First-principles data

Li2Sn3PbCl10 (space group P1, No. 1) was studied in DFT (LDA) (remark: doubtful: it includes the strain energy of another functional's geometry), where its energy of mixing from LiSn2Cl5 and LiPb2Cl5 in the P1 structure equals 1.542 meV/atom.